Computed values

| crystal | symmetry | theory | remark | energy relative to the composition-weighted average of Cs$_{2}$CaI$_{4}$ and Cs$_{2}$CaCl$_{4}$ in their I4/mmm forms [meV/atom] |
|---|---|---|---|---|
| Cs2CaI3Cl | Immm | LDA | doubtful: it includes the strain energy of another functional's geometry | -18.36 |
| Cs2CaICl3 | Immm | GGA-PBEsol | doubtful: the cell and its end members may not have kept one structure | 56.63 |